DFT results

Calculations on Cl at the [001] Σ13 (510) symmetric tilt grain boundary in bcc Mo (on a Mo site at a distance of 1.4 Å from the grain boundary plane, 1 solute atom per 0.76 nm² of boundary) with r²SCAN (remark: this method missed its lab check) yield a segregation energy from a substitutional site in bulk Mo (negative if bound) of -1.92 eV.